DFT results

* Be<sub>2</sub>AlSbTe<sub>2</sub> in Pmmm, No. 47, (111) facet: r²SCAN+rVV10 E<sub>surf</sub> 0.23 J/m^2